Within DFT-r2SCAN, cleavage through a sheet of interstitial H in the (100) plane of Ga2O3 (C2/m) (β-gallia-type structure, axes b < c < a, β = 104°, 11.29 H per nm² or 2 per primitive cell of the plane, neutral cell, cut between atomic planes 1.83 Å apart, with O outermost on both sides) (remark: not checked against measurements; the guests' form in the crystal is probably only metastable) is found to have a change in relaxed ideal work of fracture per H atom (energy at the new surface minus that in the bulk, negative if embrittling) of -0.92 eV, a relative change in relaxed work of separation with respect to the pure crystal of -121.8 % and a relaxed W_sep (total for the two surfaces) of -0.299 J m-2.